First-principles data

Compound & Space group & System & Theory & Result \\
\hline
InAuHf & P-6m2, no. 187 & (11-20) surface, film 9.3 angstroms in thickness & r2SCAN meta-GGA & surface energy 1.3 J/m² \\
Co5Hf2B4 & Fmmm, no. 69 & - & HSE06 hybrid DFT & density of states within about 0.4 eV of the Fermi level 0.226 states/eV per atom \\